Calculated properties

[DFT-HSE06] Y2HfGa2 (space group P4/mbm), (100) surface, 14.5 Å film: computed VBM–CBM gap = 0.00 eV
[DFT-HSE06] Ti3Ni2Si4 (space group C2/m), Fe substituting for Ni, 1 in 8: substitution energy = 1.74 eV
[r²SCAN+rVV10] Mn2Fe5Ni3 (space group P2/m), neutral Ni-on-Mn antisite, 40-atom cell, from the pure elements (remark: doubtful: it includes the strain energy of another functional's geometry): defect formation energy = -0.55 eV
[DFT-r2SCAN] Y4SbP2Bi (space group P4/mmm): electronic DOS in a window of about ±0.4 eV centered on the Fermi energy = 0.092 states/eV per atom, enthalpy of mixing ΔH_mix from the Pm-3m end members Y4Sb3Bi and Y4P3Bi = 51.53 meV/atom
[DFT-PBEsol] InZnAg5 (space group P4/mmm, no. 123), Si_In, substituted fraction x = 1/4: electronic DOS in a window of about ±0.4 eV centered on the Fermi energy = 0.328 states/eV per atom
[DFT-HSE06] Sn2SiN4 (space group Imma, no. 74): volume = 11.3 Å^3/atom
[DFT-PBEsol] FeIrMnAl (space group F-43m): volume = 12.8 Å^3/atom
[r²SCAN+rVV10] Nb2RhCo (space group P4/mmm), (110) surface, 7.9 Å film: surface formation energy = 2.83 J m⁻²